Calculated properties

At the DFT-PBEsol level, tetragonal Ba2In2MnO6 (I4/mmm, No. 139) shows a formation energy of -1.9 eV/atom.
According to DFT-PBE, tetragonal ordered TlCl0.5Br0.5 (P4/mmm, No. 123) has a formation energy of -0.9 eV/atom.